First-principles data

At the PBEsol level, Ba2VO4 in I4/mmm shows an elastic constant C13 of 73.38 GPa, an elastic constant C33 of 170.2 GPa, an elastic constant C44 of 40.91 GPa, a largest spin moment on one atom of 0.619 μB, a Poisson's ratio (Hill average) of 0.293 and a longitudinal speed of sound in a polycrystal of 5.454 km/s. At the HSE06@PBE level, ordered Ba0.5Sr0.5ZrO3 in Amm2 (+2% equibiaxial strain in (100), other strain components zero) shows a computed smallest direct gap of 5.541 eV.